First-principles data

* Sr2ZnO3 (001) [C2/c], 11.8 Å thin film: PET-OMat-S (machine-learned potential) surface energy γ 0.88 J/m2
* In2PAs (110) [P4/mmm], 13.9 Å thin film: HSE06 (remark: doubtful: it includes the strain energy of another functional's geometry) surface energy γ 0.37 J/m2
* Ca2Sc2Sb2P (100) [I4/mmm], 9.7 Å thin film: r2SCAN surface energy γ 0.63 J/m2
* Be2Zn3Se5 (11-20) [R3m], 5.8 Å thin film: r²SCAN+SOC (remark: doubtful: it includes the strain energy of another functional's geometry) surface energy γ 0.44 J/m2
* YCu2Zn (100) [Pnma], 3.4 Å thin film: PBEsol surface energy γ 1.50 J/m2
* TiRu2Pt2Al3 [P4mm], (110) surface, 10.9 Å film: PBEsol surface energy γ 1.91 J/m2
* Ag2Al2SSe3 (100) [C2], 5.4 Å thin film: PBEsol surface energy γ 0.80 J/m2
* TiNi2Ga (110) [P4/mmm], 6.4 Å thin film: LDA (remark: doubtful: it includes the strain energy of another functional's geometry) surface energy γ 1.84 J/m2